Calculated properties

According to DFT (PBE), the (001) surface of rutile (titanium(IV) oxide) (thickness t = 7.4 Å) (remark: doubtful: it includes the strain energy of another functional's geometry) has a surface energy per unit area of 1.54 J/m². In the lab, TiO2 (rutile, P42/mnm) shows a mean surface energy of 2.2 J/m² (anhydrous surface).

At the r2SCAN+rVV10 level, the (11-20) surface of MoSi3C4 (No. 156) (thickness t = 4.6 Å) (remark: doubtful: it includes the strain energy of another functional's geometry) shows a surface energy per unit area of 2.71 J/m².

At the PET-OMat-S (machine-learned potential) level, the (010) surface of Fe3Co (Immm) (5.9 Å film) shows a surface energy per unit area of 2.45 J/m².

According to DFT (PBEsol), the (010) surface of Pt3S2Se4 (No. 12) (thickness t = 5.6 Å) has a surface energy per unit area of 1.05 J/m².

At the DFT (LDA) level, the (11-20) surface of PbSi7 (No. 160) (thickness t = 3.9 Å) (remark: doubtful: it includes the strain energy of another functional's geometry) shows a surface energy per unit area of 1.06 J/m².

According to DFT (PBEsol), the (0001) surface of trigonal tellurium (No. 152) (thickness t = 15.9 Å) has a surface energy per unit area of 0.48 J/m².

At the PET-OMAD-S (machine-learned potential) level, the (010) surface of WMo2 (Cmmm) (6.6 Å film) shows a surface energy per unit area of 3.31 J/m².

According to DFT (PBEsol), the (010) surface of InGaAl2P4 (No. 8) (thickness t = 3.9 Å) has a surface energy per unit area of 0.70 J/m².

According to DFT (PBEsol), the (111) surface of lanthanum hexaboride (No. 221) (thickness t = 4.8 Å) has a surface energy per unit area of 1.90 J/m².

According to SevenNet-l3i5 (machine-learned potential), the (110) surface of lithium indate (No. 141) (thickness t = 4.6 Å) has a surface energy per unit area of 1.44 J/m².

At the DFT (r2SCAN) level, the (11-20) surface of HfMoCN (No. 156) (thickness t = 4.5 Å) shows a surface energy per unit area of 2.82 J/m².

At the PET-MAD-S 1.6 (machine-learned potential) level, the (11-20) surface of TiSi3C4 (No. 156) (thickness t = 4.7 Å) shows a surface energy per unit area of 2.53 J/m².

At the PET-MAD-S 1.6 (machine-learned potential) level, the (110) surface of CsCl-type LaZn (No. 221) (thickness t = 5.3 Å) shows a surface energy per unit area of 0.85 J/m².

According to DFT (PBEsol), the (010) surface of ditantalum pentoxide (No. 59) (thickness t = 6.5 Å) has a surface energy per unit area of 0.80 J/m².

According to MACE-MPA-0 (machine-learned potential), the (110) surface of ruthenia (No. 141) (thickness t = 5.4 Å) has a surface energy per unit area of 1.19 J/m².

At the r2SCAN+D4 level, the (11-20) surface of PbSb2O6-type calcium metaantimonate (No. 162) (thickness t = 8.0 Å) (remark: doubtful: it includes the strain energy of another functional's geometry) shows a surface energy per unit area of 1.63 J/m².

According to DFT (r2SCAN), the (110) surface of rock-salt zinc monoxide (No. 225) (thickness t = 9.0 Å) has a surface energy per unit area of 1.75 J/m².

At the DFT (LDA) level, the (001) surface of palladium diarsenide (No. 15) (thickness t = 10.6 Å) shows a surface energy per unit area of 1.44 J/m².

At the DFT (PBEsol) level, the (110) surface of TiRuO4 (No. 109) (thickness t = 9.3 Å) shows a surface energy per unit area of 1.34 J/m².

At the DFT (LDA) level, the (10-10) surface of Hf2CH (R-3m) (3.8 Å film) (remark: doubtful: it includes the strain energy of another functional's geometry) shows a surface energy per unit area of 2.87 J/m².

At the DFT (PBEsol) level, the (010) surface of Al4PAs3 (Cm) (9.9 Å film) shows a surface energy per unit area of 0.76 J/m².

According to MACE-MPA-0 (machine-learned potential), the (010) surface of BaScGeSi (No. 38) (thickness t = 8.5 Å) has a surface energy per unit area of 0.92 J/m².

At the DFT (PBE) level, the (010) surface of ScNbGa2Sb2 (No. 38) (thickness t = 7.9 Å) (remark: doubtful: it includes the strain energy of another functional's geometry) shows a surface energy per unit area of 0.89 J/m².

According to DFT (PBE), the (10-10) surface of delta′-niobium(III) nitride (thickness t = 5.1 Å) (remark: doubtful: it includes the strain energy of another functional's geometry) has a surface energy per unit area of 2.06 J/m².

According to DFT (r2SCAN), the (11-20) surface of K2CdZnBi2 (P-6m2) (4.8 Å film) has a surface energy per unit area of 0.37 J/m².

At the DFT (PBE) level, the (10-10) surface of Cd3Zn3TeS2Se3 (No. 157) (thickness t = 6.3 Å) shows a surface energy per unit area of 0.27 J/m².

At the DFT (LDA) level, the (110) surface of TiSnS4 (No. 74) (thickness t = 7.5 Å) (remark: doubtful: it includes the strain energy of another functional's geometry) shows a surface energy per unit area of 0.45 J/m².

According to DFT (r2SCAN), the (100) surface of tetragonal hafnium(IV) oxide (thickness t = 8.9 Å) has a surface energy per unit area of 1.75 J/m².

At the DFT (r2SCAN) level, the (11-20) surface of HfNb2VC4 (No. 160) (thickness t = 6.3 Å) shows a surface energy per unit area of 3.22 J/m².

At the PET-MAD-S 1.6 (machine-learned potential) level, the (010) surface of TiMo3N2 (No. 44) (thickness t = 4.2 Å) shows a surface energy per unit area of 1.89 J/m².

At the DFT (LDA) level, the (111) surface of dipotassium monosulfide (No. 225) (thickness t = 4.2 Å) shows a surface energy per unit area of 0.24 J/m².

At the DFT (PBE) level, the (11-20) surface of anti-CdCl2-type dicesium oxide (thickness t = 10.3 Å) (remark: doubtful: it includes the strain energy of another functional's geometry) shows a surface energy per unit area of 0.16 J/m².